Computed values

Calculations on orthorhombic N1 O2 Zr6 in Pnnm, #58 with MACE-MPA-0 (machine-learned potential) yield a bulk modulus B of 173 GPa. Calculations on triclinic Au2 Bi2 Ge1 in P-1, #2 with vdW-DF3-opt1 yield a DOS within ~0.2 eV of EF of 0.415 states/eV per atom. With GGA-PBEsol, we obtain for Cu_Pt in hexagonal Mo1 Pt3 Ru3 Ta1 in P-6m2, #187 (1 in 9) a DOS within ~0.4 eV of EF of 0.617 states/eV per atom. Calculations on monoclinic Co1 Fe5 Ni2 in P2/m, #10 (far pair) with HSE06 yield a DOS within ~0.4 eV of EF of 0.294 states/eV per atom, a spin polarization P close to the Fermi level of -28.34 %, a M_tot per cell of 36.6 μB and a largest local spin magnetic moment μ_spin of 3.153 μB. Calculations on AuZn5 in P21/m with r²SCAN yield an average volume per atom of 14.9 Å3/atom. Calculations on F substituting for N (next to 2 Ta, 3 Ti and 1 Zr) in ZrTi2TaN4 in P2/m (1 in 16) with BEEF-vdW (remark: doubtful: it includes the strain energy of another functional's geometry) yield an energy of substitution of -0.54 eV. Calculations on orthorhombic ordered Ba0.25Ca0.75Se in Imma, #74 with HSE06 yield a calculated band gap of 2.93 eV. With r²SCAN, we obtain for V_Si⁰ (site 4 of 4) in orthorhombic ordered Sn0.0625Si0.4375Ge0.5 in Amm2, #38 (32-atom cell) an average nearest-neighbor outward relaxation at the defect site of -0.151 Å and a maximum atomic displacement in the host lattice of 0.375 Å. With optPBE-vdW, we obtain for V_Ag⁰ in tetragonal Ag1 Ge3 Sr1 in I4mm, #107 (25-atom cell) a DOS within ~0.4 eV of EF of 0.335 states/eV per atom. With GGA-PBEsol, we obtain for P_S in triclinic Ag2 Ba1 S1 Si1 Te3 in P1, #1 (1 in 4) an energy of substitution of 1.55 eV. Calculations on triclinic Au1 N2 Se1 in P-1, #2 with rev-vdW-DF2 yield an average volume per atom of 23.8 Å3/atom. Calculations on an AlB2-type GdB2(11-20) slab (6.5 Å film) with GGA-PBEsol yield an average distance from each atom to its closest neighbor of 1.931 Å, a separation of the film's two opposite outermost atomic planes of 5.511 Å and a minimum nearest-neighbour distance of 1.572 Å. With GGA-PBEsol, we obtain for tetragonal As1 O8 V1 Y2 in I-4m2, #119 an average volume per atom of 13.1 Å3/atom. With HSE12, we obtain for tetragonal As1 Cu1 Zr4 in P4/mcc, #124 a calculated band gap of 0.00 eV. Calculations on Cu_Pt in tetragonal Pt2 Sn1 in I4/mmm, #139 (1 in 16) with r²SCAN yield a lattice parameter a of 3.940 Å, a lattice parameter c of 7.416 Å, a doped-site bond distance d_avg, averaged over the 8 nearest neighbours of 2.713 Å and an atomic volume change ΔΩ/Ω0 of -0.447 %. Calculations on a neutral S vacancy (site 2 of 4) in NbW2MoS8 in Imm2 (24-atom cell) with r2SCAN+D3(BJ) yield an average nearest-neighbor outward relaxation at the defect site of -0.060 Å and a maximum atomic displacement in the host lattice of 0.080 Å.